[rev-vdW-DF2 on r²SCAN+rVV10 geometries] porous OSG (SiCOH) with CH3/Si = 2/3 (Si27C18O45H54 cell), reaction Si-CH3 + CH3OH → Si-OCH3 + CH4 of one molecule with one Si-CH3 bond, attack at the Si of one SiO3C1 unit, 1.84 Å bond taken as typical, leaving C attached to 3 H and 1 Si at 111°, 111° and 111° to this bond (remark: not checked against measurements; the glass is a bond-switching model): energy of the pre-reaction complex relative to the gas-phase molecule and the bare glass = -0.45 eV